compound, space group, method, calculated minimum vertical band gap [eV]
ordered ZnSiP0.5SbAs0.5, No. 5, r2SCANh, 1.174